## rhombohedral ordered Mg0.75Zn0.25Se (space group R-3m), under an applied pressure of 2.5 GPa
GGA-PBEsol results
volume: 19.1 Å³ per atom

## BiGaSb2S6 (space group R3m), on the lattice of BiInSb2S6
HSE06+D3(BJ) results
lowest optical phonon at the zone centre (negative if imaginary): -46.93 cm⁻¹

## orthorhombic Ni4MnCu3 (space group Fmm2)
GGA-PBEsol results
volume: 11.0 Å³ per atom

## orthorhombic Fe5Ga (space group Cmmm), (001) biaxial strain, ε = -0.8%
r²SCAN results
density of states within about 0.2 eV of the Fermi level: 0.528 states/eV per atom
spin polarisation near the Fermi level: -33.80 %
largest spin moment on one atom: 2.809 μB
energy relative to the unstrained cell: 0.674 meV/atom
mean in-plane stress, positive in tension: -1.173 GPa

## fcc Sn
DFT-LDA results
remark: doubtful
density of states within about 0.4 eV of the Fermi level: 0.453 states/eV per atom

## rhombohedral BaAgZn2 (space group R3m)
GGA-PBEsol results
density of states within about 0.2 eV of the Fermi level: 0.583 states/eV per atom
mean Fermi velocity: 5.396 10⁵ m/s
shear modulus (Hill average): 15.34 GPa
Young's modulus (Hill average): 41.08 GPa
elastic constant C11: 88.35 GPa
elastic constant C12: 35.00 GPa

## BaScP (space group P4/nmm)
HSE results
calculated band gap: 0.00 eV

## tetragonal ordered Ta0.5Nb0.5Ni2Al3 (space group I4/mmm)
r²SCAN results
lowest optical phonon at the zone centre (negative if imaginary): 116.5 cm⁻¹

## VRu2Cd (space group Fm-3m), at 10 GPa
r²SCAN results
remark: without LO-TO splitting
top optical phonon: 243 cm⁻¹

## Sb2Al3N5 (space group I-4m2), at 3 GPa
r²SCAN results
density of states within about 0.2 eV of the Fermi level: 0.197 states/eV per atom

## B2 InPd
PET-OMAD-S (machine-learned potential) results
Poisson's ratio (Hill average): 0.371
longitudinal speed of sound in a polycrystal: 4.029 km/s
transverse speed of sound in a polycrystal: 1.825 km/s
elastic Debye temperature: 237.6 K

## rhombohedral HfNb3S6 (space group R-3)
GGA-PBEsol results
elastic constant C13: 46.00 GPa
elastic constant C33: 151.1 GPa
elastic constant C44: 58.07 GPa
Poisson's ratio (Hill average): 0.222
longitudinal speed of sound in a polycrystal: 4.911 km/s
transverse speed of sound in a polycrystal: 2.937 km/s

## CdWN2 (space group P63/mmc)
HSE results
calculated band gap: 0.00 eV

## hexagonal ScNiSi (space group P-62m), at the lattice parameters of ScNiAl
r²SCAN results
mean distance to the nearest neighbour: 2.576 Å
mean distance from the Si site to its 12 nearest neighbours: 2.815 Å

## fcc Cu, (110) biaxial strain, ε = +0.5%
PET-OMat-S (machine-learned potential) results
energy relative to the unstrained cell: 0.444 meV/atom
mean in-plane stress, positive in tension: 1.204 GPa

## tetragonal Ca6Mg2Cu3Ag (space group I4mm)
BEEF-vdW results
density of states within about 0.4 eV of the Fermi level: 0.752 states/eV per atom
energy of mixing from Ca3MgAg2 and Ca3MgCu2 in the P4/mmm structure: 4.513 meV/atom

## orthorhombic ZrMoSe4 (space group Pmmn)
PET-MAD-S 1.6 (machine-learned potential) results
remark: doubtful: it includes the strain energy of another functional's geometry
energy of formation: -1.00 eV per atom

## zinc-blende MgSe, (001) biaxial strain, ε = +1.5%
HSE results
calculated smallest direct gap: 3.513 eV
measured: unstrained MgSe (zincblende, F-43m): band gap 4.0 eV

## trigonal Ga2AlAsN2 (space group P3m1)
r²SCAN results
volume: 14.4 Å³ per atom

## rhombohedral ordered Mg0.4Zn0.6Se0.8Te0.2 (space group R3m), -3.6% uniaxial deformation along [1-100]
r2SCAN+D3(BJ) results
calculated smallest direct gap: 0.940 eV

## rhombohedral ordered Mg0.2Zn0.8S0.2Se0.8 (space group R3m)
GAM results
calculated band gap: 1.43 eV

## tetragonal VNO5 (space group P4/nmm)
PBEsol+U+D3(BJ)-ATM results
lowest optical phonon at the zone centre (negative if imaginary): -146.0 cm⁻¹
mean electronic relative permittivity: 5.286
long-wavelength refractive index (mean over directions): 2.299

## monoclinic Li3EuBi2S6 (space group C2/m)
GGA-PBEsol results
density of states within about 0.4 eV of the Fermi level: 0.793 states/eV per atom
spin polarisation near the Fermi level: 77.19 %
shear modulus (Hill average): 23.97 GPa
Young's modulus (Hill average): 61.02 GPa
largest spin moment on one atom: 6.409 μB
Poisson's ratio (Hill average): 0.273

## tetragonal Ba2Ta2Se2OF2 (space group I4/mmm)
GGA-PBEsol results
bulk modulus: 85 GPa